Calculated properties

We ran RPBE ΔSCF on r2SCAN+rVV10 geometries on a C atom (bonded to H and 2 C, and to 2 W of the surface) of intact adsorbed benzaldehyde on clean (110) surface of tungsten (adsorbed at an areal density of 0.88/nm²) (remark: its lab check passed, but had no case like this) and found that its C 1s core-level binding energy relative to E_F (calibrated against one experimental peak) is 284.63 eV.

We ran HSE06 on r2SCAN geometries on an In atom (bonded to 4 O and 1 H; to 5 O without the defect; 1.90 Å from the defect) at an O vacancy with one H 2.3 Å away (charge +1; as H on metal; the missing O was bonded to 1 In, 1 Ga and 1 Zn; the metals nearest to the vacant site are In at 2.1 Å, Zn at 2.4 Å, Ga at 3.3 Å, In at 3.5 Å and Zn at 3.7 Å) in low-density a-InGaZnO4 model with ρ = 5.24 g·cm⁻³ (remark: such values missed their lab check, which had only other elements; a learned potential made the glass; includes a lasting rearrangement of the glass; the sign means little, as η is near 1) and found that its C_Q (e²qQ/h) of ¹¹⁵In is -213 MHz.

We ran r2SCAN on r2SCAN+rVV10 geometries on a surface Zr atom (bonded to 6 O, and to O of the adsorbate; 1.1 Å below the adsorbate-free surface's top heavy atom) beside reacted acetic acid (split into C2H3O2 (on Zr) and H (on O)) on monoclinic ZrO2(001) hydroxylated to 7.5 bridged OH groups/nm² (adsorbed at an areal density of 0.93/nm²) (remark: other products may be lower) and found that its ground-state q_Bader(Zr) is 2.69 e and its QTAIM charge of Zr in the presence of the core hole, including the hole's charge is 2.75 e.

When the homogeneous gas-phase protolytic reaction between Ta(CH3)3Cl2 and PH3 producing Ta(CH3)3(PH2)Cl and HCl is calculated with r2SCAN-D4//ωB97X-D3(BJ) (remark: the same calculation in ωB97M-V missed its lab check on transition metals' reaction enthalpies), the enthalpy of reaction at 298 K is 147.7 kJ mol⁻¹.

We ran HSE06 ΔSCF on r2SCAN geometries on Mg on Ga's site next to S on P's site in zinc-blende GaP in F-43m (charge 0, atom: Mg with 3 P at 2.45 Å and 1 S at 2.47 Å, part of the defect) (remark: such values missed their lab check, which had only other elements; one k-point can split like atoms by about 0.3 eV; the frozen core may make Mg's shifts 10 to 20% too large) and found that its Mg 2p XPS chemical shift vs. Mg on the Ga site (q = -1) is 0.80 eV.

When S-site P next to S-site O in 2H-moly disulfide (2H phase, experimental lattice constants, charge state -1, C_3v symmetry) is calculated with r2SCAN, the interatomic distance d_O–Mo from the defect O, averaged over 3 adjacent Mo atoms is 2.062 angstrom, the interatomic distance d_P–Mo from the defect P, averaged over 3 adjacent Mo atoms is 2.436 angstrom and the net μ_spin is 0 Bohr magnetons.

We ran ωB97M-V//ωB97X-D3(BJ) on the gas-phase ligand exchange Ir(EtCp)(CO)2 + AlCl3 → IrCl(CO)2 + Al(EtCp)Cl2 (remark: not checked against measurements) and found that its enthalpy of reaction at 298 K is 153.4 kJ mol⁻¹, its ΔG of reaction at 100 °C and 1 bar is 146.3 kJ mol⁻¹, its ΔG of reaction at 200 °C and 1 bar is 144.4 kJ mol⁻¹, its ΔG of reaction at 300 °C and 1 bar is 142.6 kJ mol⁻¹ and its ΔG of reaction at 400 °C and 1 bar is 140.7 kJ mol⁻¹.

When an O atom (bonded to 3 In and 1 Ga; 3.71 Å from the defect) at an O vacancy with one H 3.9 Å away (charge -1; as H on metal; the missing O was bonded to 1 In and 2 Ga; the metals nearest to the vacant site are In at 1.4 Å, Ga at 1.7 Å, Zn at 2.2 Å, Ga at 2.8 Å and Zn at 3.6 Å) in a-InGaZnO (In:Ga:Zn = 1:2:1) is calculated with LAK on r2SCAN geometries (remark: such values missed their lab check; a learned potential made the glass; metals trap two of the electrons, and in HSE06 such forms are almost never as stable as charge +1; the sign means little, as η is near 1), the ¹⁷O quadrupole coupling C_Q (eQV_zz/h) is 2.13 MHz.

When Zn-site Pt in zinc monoxide (net magnetization 0 μB (q = 0), 1 μB (q = -1), metastable geometry for q = 0) is calculated with HISS + one-dimensional multiphonon theory with HSE06 coupling (remark: such values missed their lab check badly, and real capture can be far faster), the σ_n (direct multiphonon, 300 K, q = 0) is 2.1e-14 cm².

When an O atom (bonded to 3 Ga; to 4 Ga without the defect; 3.39 Å from the defect) at an O vacancy (charge 0; the missing O was bonded to 2 Ga; nearest metals Ga at 1.4 Å, Ga at 1.6 Å, Ga at 2.7 Å, Ga at 3.6 Å and Ga at 3.6 Å) in amorphous Ga2O3 (a-Ga2O3) is calculated with LAK on r2SCAN geometries (remark: such values missed their lab check; a learned potential made the glass), the ¹⁷O quadrupole coupling C_Q (eQV_zz/h) is 4.45 MHz.

We ran LAK on r2SCAN+rVV10 geometries on 2H-WSe2 (P63/mmc) substitutionally doped with antimony to 3.2×10²⁰ cm⁻³ (1% of the selenium sites) (layered bulk, periodic dopants (q = 0), undoped r2SCAN+rVV10 cell, w/o SOC) (remark: not checked against measurements) and found that its energy of the conduction valley at 0.25 of the way from K to H relative to the band edge in the undoped host is 0.260 eV, its Δ(E_valley − E_CBM) on doping for the conduction valley at fraction 0.25 from K toward H is 0.005 eV, its depth of the valence valley at K below the valence band edge in the undoped host is 0.223 eV and its doped-minus-undoped depth of the valence valley at K below the valence band edge is -0.048 eV.

We ran PBEsol ΔSCF on r2SCAN+rVV10 geometries on an Al atom (in AlCl2; bonded to 2 Cl, and to 3 O of the surface) of the adsorbed product of the step O-H* + AlCl3 → O-AlCl2* + HCl on hydroxylated monoclinic HfO2(001), with 7.6 bridging OH per nm² (coverage 0.95 per nm²) (remark: not checked against measurements; the product may have lower forms) and found that its aluminum 2p3/2 core-electron binding energy shift (ΔCEBE) from Al bonded to 3 Cl in gaseous AlCl3 is -3.33 eV.

When Na_i in amorphous Pd80Si20 (relaxed from the largest voids, site-averaged) is calculated with r2SCAN (remark: a learned potential made the glass), the Q_B(Na) at the TS of the lowest-E_a hop is 0.78 e, the Bader atomic volume of Na at the saddle point of the lowest-barrier jump is 7.3 Å3, the Na magnetic moment at the saddle point of the easiest hop is 0 Bohr magnetons and the Na nearest-neighbor distance in the transition state of the easiest hop is 2.57 angstrom.

When thermally driven ALD of RuSi (pulse order: RuH2(PF3)4, SiH3Cl) on the CsCl-type RuSi(110) surface terminated by ruthenium and silicon (doses: 10 Pa for 2 s then 100 Pa for 10 s, with 5 s purges) is calculated with a mean-field microkinetic model on r2SCAN+rVV10//rev-vdW-DF2 (worse than guessing on published processes) (remark: this model missed its lab check; growth from the precursor alone may be false; saturation is unsure, as dense layers rebuild the surface; unlimited, CVD-like growth from an endless supply of gas, off the film's composition, with solid RuP favoured; not yet steady), the net growth per cycle (GPC) of Ru at 300 °C is 1.3 atoms/nm².

We ran ωB97X-D3(BJ) on the gas-phase insertion GeCl4 + SiHCl → GeCl3SiHCl2 and found that its activation entropy ΔS‡ at 298 K and 1 bar for the singlet pathway from isolated reactants is -154.6 J/(mol K) and its ΔZPVE from the separated reactants to the singlet TS is 5.5 kJ mol⁻¹.

When adsorbed MoCl5 on Mo(321) with preadsorbed Si at 5.4 atoms/nm² (1.11 nm² surface supercell) is calculated with r2SCAN+rVV10//rev-vdW-DF2 (remark: the same calculation in rev-vdW-DF2 missed its lab check on clean surfaces; an adsorbed state may be short-lived; it may split as it lands), the adsorbate binding energy (negative = attractive) is -4.53 eV.

We ran r2SCAN on a Ga atom (neighbours O at 1.82, 1.84, 1.88 and 1.88 Å; nearest metal In at 3.26 Å; 2.66 Å from the defect) at interstitial H (charge +1; as a hydroxyl; nearest metals Ga at 2.3 Å, Zn at 2.5 Å, Ga at 2.7 Å, In at 2.7 Å and Ga at 3.0 Å) in amorphous In-Ga-Zn oxide (In:Ga:Zn = 3:2:1) (remark: such values missed their lab check; a learned potential made the glass) and found that its C_Q(⁷¹Ga) is 16.0 MHz and its quadrupole asymmetry parameter η is 0.62.

When CH3C(C)NCCHN(ads) → CH3C(C)NC(ads) + HCN(ads) on CoAl(110) (Al/Co termination, Al precoverage 14.3 nm⁻²) (0.91 nm² surface supercell) is calculated with optB88-vdW//rev-vdW-DF2 (remark: the same calculation in rev-vdW-DF2 missed its lab check on clean surfaces' barriers; the barrier may be too high, as the path starts above the reactants' lowest state; the surface itself rearranges; the barrier may be too low, as DFT didn't follow the whole path), the E_a of the reverse step, with the products adsorbed apart as the reference is 1.26 eV and the change in transition-state energy from the clean surface, with both energies relative to the gas is 0.37 eV.

When a Zn atom (bonded to 4 O at 1.98 to 2.17 Å and 1 F at 2.19 Å; bonded to the added F; 7.0 Å into the amorphous InGaZnO4 from the other interface) at an O vacancy with added F (charge +1; 6.3 Å into the amorphous InGaZnO4 from the interface) in a stack of amorphous InGaZnO4 capped with amorphous Al2O3 is calculated with HSE06 ΔSCF (remark: atoms' shifts narrowly missed their lab check; one small model of the interface), the ΔE_B(Zn 2p) relative to the same atom in the defect-free system is 0.54 eV.

When the gas-phase protolysis PtF6 + CH3OH → Pt(CH3O)F5 + HF is calculated with ωB97M-V//ωB97X-D3(BJ) (remark: this method missed its lab check on activation energies; strong spin-orbit coupling is left out), the TS enthalpy at 298 K vs. separated reactants (triplet path, step 1 of 2) is -65.8 kJ mol⁻¹.

When the band of the rock of CH3 bonded to Ga (mixed with the rock of CH3 bonded to Ir; the highest in wavenumber of 3 such; one mode per cell) at the reacting site after the step GaMe3 → GaMe2* + Me* on bare Ir(111) (1.0 nm² cell) is calculated with PBEsol (remark: not checked against measurements; the product may have lower forms), the out-of-plane IR intensity per cell is 25 km/mol.

We ran B3LYP-D4/C-PCM on the fourth transition state in the aqueous cleavage of the Si-N bond of Si(CH3)(NH2)2-NHSiH3 (a cluster model of SiCN) by two HF (3 further explicit waters, etchant at 1 mol/L, its parts already together, associative path; at this point: H transfer) and found that its distance between the central Si and the leaving N is 1.923 angstrom and its modulus of the imaginary frequency ω_i is 953 cm⁻¹.

We ran LAK on r2SCAN geometries on an O vacancy with one H 2.9 Å away (charge 0; as H on metal; the missing O was bonded to 1 Ga and 3 Zn; the metals nearest to the vacant site are Zn at 1.7 Å, Zn at 1.9 Å, Ga at 3.4 Å, Zn at 3.4 Å and Ga at 3.6 Å) in amorphous Ga-Zn oxide (Ga:Zn = 1:2) (remark: not checked against measurements; a learned potential made the glass; this form is never the stable one in HSE06) and found that its RMS field spread σ_B of the whole In, Ga and H EPR hyperfine pattern about its center of gravity is 1.4 mT, its square root of the second central moment of the full EPR spectrum due to In, Ga and H hyperfine interactions without the nucleus contributing most is 1.1 mT and its spin PR (fraction of the ~160-atom supercell) is 0.050.

When an ordered monolayer of the carboxylic acid C13H26O2 (R-COOH → RCOO* + H*, R = dodecyl, H* on a surface anion) on bare rutile GeO2(110) (4.2 molecules per nm², 3 per cell) is calculated with rev-vdW-DF2 (remark: this kind of calculation missed its lab check; sensitive to the slab's thickness; protons moved, so the layer isn't quite the equation's product), the film thickness from the topmost atom of the uncoated substrate to the topmost atom of the monolayer, ignoring hydrogen is 12.2 angstrom.

We ran r2SCAN+rVV10//rev-vdW-DF2 on H2O(ads) → OH(ads) + H(ads) on Ru(0001) at a CH2CHCHCH2 precoverage of 2.0 nm⁻² (1.02 nm² surface supercell) (remark: not checked against measurements) and found that its energy change of the surface reaction, each species adsorbed on its own is -0.67 eV.

When one He atom in a-SiO_x with x = 1.5 (simulation cell: Si44O66) is calculated with transition-state theory on r2SCAN+rVV10 (remark: not checked against measurements; the glass is a bond-switching model; uncertain by an order of magnitude or more; a real film may be far more permeable), the decadic logarithm of the gas permeability coefficient in mol/(m s Pa), low-concentration limit, 25 °C, median of 5 model cells is -16.4, the decadic logarithm of the gas permeability coefficient in mol/(m s Pa), low-concentration limit, 200 °C, median of 5 model cells is -15.2, the decadic logarithm of the gas permeability coefficient in mol/(m s Pa), low-concentration limit, 400 °C, median of 5 model cells is -14.5 and the decadic logarithm of the gas permeability coefficient in mol/(m s Pa), low-concentration limit, 900 °C, median of 5 model cells is -13.9.

When SiC in P63mc (6H polytype, in tension along [0001], other stresses relaxed) is calculated with r2SCAN, the length of the most stretched Si–C bond at 0% tensile strain is 1.893 angstrom, the length of the most stretched Si–C bond at 1% tensile strain is 1.908 angstrom, the length of the most stretched Si–C bond at 2.5% tensile strain is 1.931 angstrom, the length of the most stretched Si–C bond at 5% tensile strain is 1.976 angstrom, the length of the most stretched Si–C bond at 7.5% tensile strain is 2.025 angstrom and the length of the most stretched Si–C bond at 10% tensile strain is 2.083 angstrom.

We ran rev-vdW-DF2 on H2 adsorbate on the Si-terminated (011) surface of IrSi (axis setting b < a < c) precovered with 12.7 F atoms per nm² (1.57 nm² surface supercell) (remark: this method missed its lab check on clean surfaces; the surface itself rearranges; the layer rearranges into a lower form than its reference; an adsorbed state may be short-lived; the layer has a lower arrangement that the search missed; the search may have missed a lower arrangement of the layer; may include a further rebuilding of the surface; the layer is metastable) and found that its adsorbate binding energy (negative = attractive) is -0.05 eV and its change in E_ads with respect to the pristine surface (positive = less strongly bound) is 0.01 eV.

When the reaction In(CH3)3(g) → In(CH3)2* + CH3* (dissociative adsorption; In(CH3)2 goes to the P atom and CH3 to the In atom) at two bonded surface atoms (bare In and bare P) on clean InP(111)A-2×2 (1.80 nm² cell) is calculated with r2SCAN+rVV10, the In-P bond length of the newly formed bond in the product is 2.61 angstrom and the C-In bond length of the newly formed bond in the product is 2.18 angstrom.

When initially clean Pd(111) after adsorption of 11.4 Br atoms per nm² (surface unit cell of 0.79 nm²) is calculated with r2SCAN+rVV10 (remark: a rebuilt layer, which a real surface needn't reach; its electronic state is in doubt; r2SCAN+rVV10's magnetism here may be an artefact; this method missed its lab check on level shifts), the electronic work function is 5.70 eV and the ΔWF vs. unmodified surface is 0.44 eV.

We ran DD-r2SCAN on a H interstitial defect next to Si-site Ge in quartz (silicon(IV) oxide) in P3_221 (M_tot = 0 μ_B at q = +1, M_tot = 1 μ_B at q = 0) (remark: it has rearranged away from the named sites; one charge is never the lowest (negative U)) and found that its (+1/0) defect level above the top of the valence band is 6.72 eV and its (+1/0) defect level below the bottom of the conduction band is 3.86 eV.

When Rh migration by the vacancy mechanism in NbB2 in P6/mmm (on Nb's site, paired with a vacancy of Nb) is calculated with optB86b-vdW on r2SCAN geometries (remark: not checked against measurements), the solute–vacancy binding energy (positive = attractive) is -0.03 eV.